Calculated properties

* Se (Pm-3m): r2SCAN+D3 calculated band gap Eg 0.00 eV [experiment: Se (P3121): band gap = 1.8 eV (298 K)]
* spinel Cu2GeO4 (I4_1/amd): GGA-PBEsol bandwidth W of the frontier d band 1.24 eV, maximum hopping amplitude t_max of the frontier d bands 0.127 eV, number of dimensions spanned by the strong hopping paths 2, energy spread of the frontier d-orbital levels 0.00 eV